Calculated properties

- a-HfO2 with OH coverage of 6.7 nm⁻², F atom (bonded to Ta; one of 3 alike) of intact adsorbed TaF5, 0.84 nm⁻² coverage: PBEsol ΔSCF on r²SCAN+rVV10 geometries (remark: its lab check passed, but had no case like this; one small patch, and a learned potential made the glass) F 1s BE (vs. E_vac of the adsorbate-free surface, one-point calibration to experiment) 689.70 eV
- a-SiO2 with OH coverage of 4.1 nm⁻², F atom (bonded to Si of the surface) of adsorbed atomic F, 0.69 nm⁻² coverage: PBEsol ΔSCF on r²SCAN+rVV10 geometries (remark: its lab check passed, but had no case like this; one small patch, and a learned potential made the glass; the surface is metastable, as it has a lower form; a bond of the surface opens) F 1s BE (vs. E_vac of the adsorbate-free surface, one-point calibration to experiment) 692.91 eV
- bare wurtzite ZnO(10-10) surface, F atom (bonded to 3 Zn of the surface) of reacted MoF6 (split into F5MoO (with O from the slab, on Zn) and F (on Zn)), 0.75 nm⁻² coverage: HSE06 ΔSCF on r²SCAN+rVV10 geometries (remark: its lab check passed, but had no case like this; other products may be lower) F 1s BE (vs. E_vac of the adsorbate-free surface, one-point calibration to experiment) 690.25 eV
- amorphous InGaZn4O7 capped with amorphous Al2O3, added F atom (bonded to 1 Al at 1.84 Å; 2.1 Å into the amorphous Al2O3 from the interface) at an O vacancy with added F (charge +1; 2.1 Å into the amorphous Al2O3 from the interface) in a stack: r²SCAN ΔSCF on HSE06 geometries (remark: atoms' shifts narrowly missed their lab check; one small model of the interface) core-level F 1s binding energy (on a scale that puts the mean O 1s line of the amorphous Al2O3 at 531 eV, calibrated to one measured line of each element) 685.87 eV
- (0001)-oriented AlN with three-quarters of a monolayer of fluorine atoms, referenced to the topmost aluminum layer, surface F atom (bonded to Al; 0.2 Å below the adsorbate-free surface's top heavy atom; one of 3 alike) beside intact adsorbed H2O, 1.00 nm⁻² coverage: PBEsol ΔSCF on r²SCAN+rVV10 geometries (remark: its lab check passed, but had no case like this; the slab has an unscreened polarization field; the slab's own field lowers the top's lines by roughly 0.55 eV against the substrate's; a bond of the surface opens) F 1s BE (vs. E_vac of the adsorbate-free surface, one-point calibration to experiment) 690.79 eV
- bare InP(110), F atom (bonded to P of the surface) of reacted SF6 (split into F3S (with no bond to the surface), 2 × F (on In) and F (on P)), coverage 0.68 per nm²: r²SCAN ΔSCF on r²SCAN+rVV10 geometries (remark: its lab check passed, but had no case like this; other products may be lower) F 1s BE (vs. E_vac of the adsorbate-free surface, one-point calibration to experiment) 690.82 eV
- SiO2-capped Si0.75Ge0.25(110) pseudomorphically strained to silicon, added F atom (bonded to 1 Si at 1.60 Å; 0.5 Å into the amorphous SiO2 from the interface) at a Si dangling bond (backed by three Si, a centre of the Pb family) with added F (charge 0; 0.1 Å into the Si0.75Ge0.25 from the interface) in a stack: PBEsol ΔSCF on HSE06 geometries (remark: atoms' shifts narrowly missed their lab check; one small model of the interface) fluorine 1s core-electron binding energy (ref. Si0.75Ge0.25 VBM, single-line experimental calibration) 685.16 eV
- pristine (0001) facet of β-phase Si3N4, F atom (in C2F2; bonded to C; F-C 1.35 Å) of reacted hexafluorobutadiene (split into C2F3 (on N and Si), C2F2 (on N and Si) and F (on Si)), 0.67 nm⁻² coverage: r²SCAN ΔSCF on r²SCAN+rVV10 geometries (remark: its lab check passed, but had no case like this; the surface is metastable, as it has a lower form; other products may be lower) F 1s BE (vs. E_vac of the adsorbate-free surface, one-point calibration to experiment) 692.03 eV
- Si0.5Ge0.5(100) with Si–OH and Ge–H on every dimer, alternating sides along the dimer row, F atom (in C5H2F6O2; bonded to C; one of 6 alike) of reacted hexafluoroacetylacetone (enol) (inserted into a surface Ge-Si bond), 0.82 nm⁻² coverage: PBEsol ΔSCF on r²SCAN+rVV10 geometries (remark: its lab check passed, but had no case like this; one random arrangement of the alloy; other products may be lower) F 1s BE (vs. E_vac of the adsorbate-free surface, one-point calibration to experiment) 692.37 eV
- bare bixbyite In2O3(111), F atom (in ClF; bonded to Cl) of reacted ClF3 (split into ClF2 (on In and O) and F (on In)), coverage 0.56 per nm²: r²SCAN ΔSCF on r²SCAN+rVV10 geometries (remark: its lab check passed, but had no case like this; other products may be lower; less sure, as electrons probably drifted into a level that the hole pulls down) F 1s BE (vs. E_vac of the adsorbate-free surface, one-point calibration to experiment) 690.49 eV